Within r²SCAN+U, Na3NiCo3O8 (space group R-3m) is found to have a formation energy from the elements of -1.42 eV atom⁻¹.
Within r²SCAN, Sr2MgNpO6 (space group P21/c) is found to have a formation energy from the elements of -3.22 eV atom⁻¹.
LaIrPtAl2 (space group P4/nmm) was studied in r²SCAN, where its formation energy from the elements equals -1.12 eV atom⁻¹.
YTi2Nb (space group P4/mmm) was studied in r²SCAN, where its formation energy from the elements equals 0.12 eV atom⁻¹.
Within r²SCAN, Zr5Al11 (space group P4mm) is found to have a formation energy from the elements of -0.51 eV atom⁻¹.
Within r²SCAN+rVV10, K2Ce2CrSe6 (space group C2/m) is found to have a formation energy from the elements of -1.59 eV atom⁻¹.
CrMnGaC (space group P63mc) was studied in r²SCAN, where its formation energy from the elements equals -0.12 eV atom⁻¹.
La4Ag3Sn (space group I4/mmm) was studied in r²SCAN, where its formation energy from the elements equals -0.42 eV atom⁻¹.
Rb2LiHgBr5 (space group Cmc21) was studied in r²SCAN+rVV10, where its formation energy from the elements equals -1.46 eV atom⁻¹.
CrPd12Al3 (space group P4/mmm) was studied in r²SCAN, where its formation energy from the elements equals -0.49 eV atom⁻¹.
Within r²SCAN, Ni4Ir3Zn (space group C2/m) is found to have a formation energy from the elements of -0.03 eV atom⁻¹.
Y4Au2Zn (space group R-3m) was studied in r²SCAN, where its formation energy from the elements equals -0.60 eV atom⁻¹.